[r2SCAN] tetragonal ScPtAl5 (P4/mmm): heat of formation = -0.67 eV per atom
[r2SCAN] AuCu3-type UGe3 (Pm-3m), (111) surface (remark: on (111), O next to U, H to Ge and U): E_a(H2O* dissociation, r2SCAN) = 0.77 eV, kinetic barrier to dissociative adsorption of H2O gas with the r2SCAN meta-GGA = 0.01 eV, E_FS(H2O dissociation, adjacent fragments, r²SCAN) = -1.01 eV, H2O dissociation TS energy (r2SCAN) = 0.013 eV
[HSE06] YTiSbO6 (P312): calculated E_gap = 4.64 eV
[r2SCAN] double perovskite Sr2SmSbO6: heat of formation = -2.89 eV per atom
[r²SCAN+rVV10] K2TiO3 (Pnma): bulk modulus B = 55 GPa
[r2SCAN] (30-32)-oriented hexagonal ScPtIn surface (P-62m): electron work function = 4.01 eV
[the study of a defect (r²SCAN+rVV10, along one configuration coordinate)] monoclinic Zn(N3)2 (zinc azide) (P21/c), K substituting for Zn: full width at half height of the defect luminescence band at room temperature = 0.65 eV, Huang–Rhys parameter S of the defect center = 32.4
[r2SCAN] (101)-oriented tetragonal AgHg2InTe4 surface (I-42m) (remark: perhaps lowered by a distortion): specific surface energy = 0.22 J m-2
[r²SCAN+rVV10] tetragonal CdI2 (cadmium(II) iodide) (I-42d): density ρ = 5.00 g/cm³, decomposition energy (negative if stable) = 32 meV atom⁻¹, cohesive energy (E_coh) = 2.09 eV per atom; vs expt.: CdI2 (phase not stated): cohesive energy 1.77 eV per atom; CdI2 (α, hexagonal): density 5.67 g/cm³ (303 K)
[r2SCAN] hexagonal RaPd6Ga4 (P-6m2): modulus of elasticity in shear = 35 GPa, Young modulus = 96 GPa
[r2SCAN] (121)-oriented orthorhombic Sc2Pt3Si5 surface (Ibam): electron work function = 3.83 eV
[HSE06] rhombohedral Sb3AsTe3 (R3m): calculated smallest direct band-gap energy E_g,dir = 0.08 eV, calculated SOC-corrected band gap = 0.12 eV
[r2SCAN] beta-silicon triboride: magnetization M = 0.00 μB/atom
[r2SCAN] tetragonal ThNi2Zn9 (I41/amd): calculated E_gap = 0.00 eV
[r²SCAN+rVV10] monoclinic In7BSe20 (Cm): heat of formation = -0.37 eV per atom
[r2SCAN] orthorhombic LiNi3Ga (Pnma) (remark: the magnetic order is undecided): maximum on-site magnetic moment = 0.15 μB, J_s = 0.06 T, abs(P(E_F)) = 4 %, FM stabilisation energy against the most favourable competing order = 1 meV per magnetic atom
[r2SCAN] trigonal ScZr2N3 (P-3m1), non-spin-polarized: volume per atom = 11.8 Å³/atom
[r2SCAN] cubic YZn2 (Fd-3m): volume per atom = 18.8 Å³/atom
[r²SCAN+rVV10] brannerite-type zinc metavanadate: magnetization M = 0.00 μB/atom
[r2SCAN] hexagonal ErInO3 (P63cm): density ρ = 8.01 g/cm³, decomposition energy (negative if stable) = 15 meV atom⁻¹
[r2SCAN] Nb4AlC3 MAX phase: density ρ = 6.95 g/cm³, decomposition energy (negative if stable) = 12 meV atom⁻¹, cohesive energy (E_coh) = 7.17 eV per atom, DOS at the Fermi level = 0.28 per eV per atom; vs expt.: density 7.06 g/cm³ (theoretical density from lattice parameters)
[r2SCAN] ScC (Pnma), dilute Be solute: heat of solution of beryllium on the carbon sublattice = 1.87 eV, solution energy of Be on the C site at saturation = 2.33 eV, Be_C defect relaxation volume ΔV_rel = 7.8 Å³
[r2SCAN] monoclinic In2Ga4O9 (C2/m): density ρ = 6.17 g/cm³, decomposition energy (negative if stable) = 9 meV atom⁻¹, cohesive energy (E_coh) = 4.78 eV per atom
[RPBE] (0001)-oriented hexagonal Ni2As surface (P-62m), slab: large: RPBE-calculated hydrogen adsorption energy ΔE_H* = -0.45 eV, RPBE-calculated sulfur adsorption energy ΔE_S* = -1.672 eV, ΔE_H* − ΔE_S* (RPBE) = 1.23 eV